Calculated properties

* antipolar orthorhombic (Pbca) HfO2 doped with 6.25 cat.% Sn, epitaxially strained to the (001) plane of the polar phase at -2% biaxial strain, in its own lowest-energy orientation, single Hf30Sn2O64 SQS: r2SCAN+rVV10 ECN of Sn 6.8, average first-shell bond length of Sn 2.129 Å, ECN of Hf 6.8, average first-shell bond length of Hf 2.135 Å, ECN of O 3.4, average first-shell bond length of O 2.132 Å